{"formula": "ZrPtS4", "sg": "C2/m", "xc": "optB88-vdW", "mean electron effective mass [electron masses]": 0.39}
{"formula": "TiO2-II", "sg": "Pbcn", "case": "-1% uniaxial strain along [001]", "xc": "DFT (LDA)", "remark": "doubtful", "mean electron effective mass [electron masses]": 1.96, "measured": "unstrained TiO2 (anatase, I41/amd): electron mass = 1 m_e (single crystal)"}
{"formula": "InYSi2O7", "sg": "C2, monoclinic", "xc": "DFT-PBEsol", "mean electron effective mass [electron masses]": 0.47}
{"formula": "ordered Sc0.5In0.5N", "sg": "P3m1, trigonal", "xc": "DFT-PBEsol", "mean electron effective mass [electron masses]": 0.20}
{"formula": "HgSnS2", "sg": "R3m, rhombohedral", "xc": "DFT-PBE", "mean electron effective mass [electron masses]": 0.25}
{"formula": "SrGa2Se4", "sg": "Cccm", "case": "+1.2% biaxial strain in the (010) plane", "xc": "DFT-r2SCAN", "mean electron effective mass [electron masses]": 0.39}
{"formula": "BAl3As4", "sg": "Amm2, orthorhombic", "xc": "GLLB-SC", "mean electron effective mass [electron masses]": 0.15}
{"formula": "Zr2Pb4Sb2O13", "sg": "Imm2, orthorhombic", "xc": "DFT-PBEsol", "mean electron effective mass [electron masses]": 0.36}
{"formula": "InNbC2", "sg": "P63mc", "case": "+2.4% biaxial strain in the (11-20) plane, other dimensions held", "xc": "DFT-PBEsol", "remark": "doubtful", "mean electron effective mass [electron masses]": 0.77}
{"formula": "AlLaO3", "sg": "Imma, orthorhombic", "case": "+3.6% biaxial strain in the (001) plane, other dimensions held", "xc": "DFT-r2SCAN", "mean electron effective mass [electron masses]": 0.70}
{"formula": "AlScO3", "sg": "R32, rhombohedral", "xc": "AM05", "remark": "doubtful", "mean electron effective mass [electron masses]": 1.81}
{"formula": "WSe2", "case": "2D sheet", "xc": "DFT-PBEsol", "remark": "doubtful", "mean electron effective mass [electron masses]": 0.57}
{"formula": "TiMg2SiO6", "sg": "Cm, monoclinic", "xc": "vdW-DF-cx", "remark": "doubtful", "mean electron effective mass [electron masses]": 2.50}
{"formula": "AlScSi2O7", "sg": "C2, monoclinic", "xc": "DFT-PBE", "mean electron effective mass [electron masses]": 1.81}
{"formula": "TaZrCaKO6", "sg": "F-43m, cubic", "xc": "DFT-PBEsol", "mean electron effective mass [electron masses]": 0.46}
{"formula": "HfZrS4", "case": "sheet, +3% biaxial strain in its plane", "xc": "DFT-PBE", "remark": "doubtful", "mean electron effective mass [electron masses]": 0.61}
{"formula": "tetragonal zircon VBiO4", "sg": "I4_1/amd, tetragonal", "case": "+2.4% uniaxial strain along [110]", "xc": "DFT (LDA)", "mean electron effective mass [electron masses]": 1.11}
{"formula": "SnCd2MgO4", "sg": "Amm2, orthorhombic", "xc": "PBE+D3(BJ)", "mean electron effective mass [electron masses]": 0.35}
{"formula": "MgCd2S3", "sg": "P3m1, trigonal", "case": "+3.6% biaxial strain in the (0001) plane", "xc": "DFT-PBEsol", "mean electron effective mass [electron masses]": 0.15}
{"formula": "GaB3N3As", "sg": "Cm, monoclinic", "case": "at 3 GPa", "xc": "DFT (LDA)", "mean electron effective mass [electron masses]": 0.66}
{"formula": "Sc3GaO6", "sg": "R3, rhombohedral", "case": "-1% biaxial strain in the (0001) plane", "xc": "DFT-PBEsol", "mean electron effective mass [electron masses]": 1.68}
{"formula": "Bi2Sb2S3Te3", "sg": "Cm", "case": "+2% biaxial strain in the (010) plane, other dimensions held", "xc": "DFT (LDA)", "mean electron effective mass [electron masses]": 0.17}
{"formula": "GeSi2C3", "sg": "P6_3mc, hexagonal", "xc": "DFT-PBEsol", "mean electron effective mass [electron masses]": 0.44}
{"formula": "TiPbO3", "sg": "Amm2, orthorhombic", "case": "on the lattice of PbZrO3", "xc": "DFT-PBE", "mean electron effective mass [electron masses]": 1.43}
{"formula": "ordered Mg0.25Cd0.5Zn0.25Te", "sg": "P3m1, trigonal", "xc": "DFT-PBE", "mean electron effective mass [electron masses]": 0.10}
{"formula": "Sn2SeO3", "sg": "R-3m", "xc": "DFT-PBEsol", "mean electron effective mass [electron masses]": 0.26}
{"formula": "ordered Hf0.5Zr0.5Se1.5S1.5", "sg": "Pm, monoclinic", "xc": "PBE+D3(BJ)", "remark": "doubtful: the gap is so narrow that the bands may be inverted", "mean electron effective mass [electron masses]": 0.30}
{"formula": "ordered ZnS0.5Se0.5", "sg": "P-4m2, tetragonal", "case": "+1.5% biaxial strain in the (110) plane, other dimensions held", "xc": "DFT-PBE", "mean electron effective mass [electron masses]": 0.12}
{"formula": "AuIrRb4C4", "sg": "P-3m1, trigonal", "xc": "DFT-PBEsol", "mean electron effective mass [electron masses]": 0.25}
{"formula": "Zr2ScKO6", "sg": "P4/mmm, tetragonal", "xc": "DFT-PBEsol", "remark": "doubtful", "mean electron effective mass [electron masses]": 0.79}
{"formula": "Al5InSb2As4", "sg": "Pmm2, orthorhombic", "xc": "SCAN", "mean electron effective mass [electron masses]": 0.16}
{"formula": "Ca3SiSe", "sg": "Imma, orthorhombic", "xc": "DFT-PBEsol", "mean electron effective mass [electron masses]": 0.52}